Simulation summary

compound & space group & method & density [g/cm³] & energy above competing phases [meV/atom] \\
\hline
MnP3O9 & Cc & r2SCAN+U & 3.05 & -27 \\
PrMnO$_{4}$ & I4$_{1}$/amd & r2SCAN+U & 4.93 & 52 \\